Calculations on hexagonal SrPt$_2$Ge (P6$_3$/mmc) with PET-MAD-S 1.6 (machine-learned potential) yield a volume of 22.1 Å³ per atom.
Calculations on tetragonal BeCd$_3$Te$_4$ (I-42m) with HSE06 hybrid DFT yield a volume of 31.5 Å³ per atom.